Computed values

Crystal  System  Functional  Remark  Energy of the highest point on the proposed path relative to the gas-phase reactant [eV]
reaction Ti(CH3)2Cp2* → Ti(CH3)Cp2* + CH3* on Si-terminated C54-TiSi2(111) precovered with 2.8 (Cp) per nm²  surface cell area 1.82 nm²  r2SCAN+rVV10//rev-vdW-DF2  the same calculation in rev-vdW-DF2 missed its lab check on clean surfaces' barriers; any barrier to entering the layer is left out; no saddle, and the path may rise further  -0.63